crystal	space group	case	theory	result	lab value
hexagonal manganese(II) selenide (MnSe)	P6<sub>3</sub>/mmc	-	GGA-PBEsol	lattice constant a 3.680 Å; lattice constant c 6.046 Å; density 6.272 g/cm³; mean distance to the nearest neighbour 2.607 Å	a = 3.87, c = 6.3 Å (NiAs type, powder, 4.2 K, neutron diffraction); MnSe (cubic, Fm-3m): density = 5.35 g/cm³
rhombohedral Al<sub>2</sub>GaIn<sub>4</sub>P<sub>7</sub>	R3m	-3% uniaxial strain along [0001]	GGA-PBEsol	lattice constant a 4.057 Å; lattice constant c 67.12 Å; density 4.164 g/cm³; mean distance to the nearest neighbour 2.408 Å; shortest distance from Al to its first shell of neighbours 2.325 Å; longest distance from Al to its first shell of neighbours 2.426 Å	-
Tl2BiAsSnS6	P3	-	DFT-LDA	lattice constant a 6.619 Å; lattice constant c 7.248 Å; density 6.060 g/cm³; mean distance to the nearest neighbour 2.559 Å	-
CdSn5O6	Cm	+1.5% uniaxial strain along [100]	PBE+D3(BJ)	lattice constant a 10.47 Å; lattice constant b 5.445 Å; lattice constant c 7.665 Å; density 6.327 g/cm³; mean distance to the nearest neighbour 2.203 Å; shortest distance from O to its first shell of neighbours 2.158 Å	-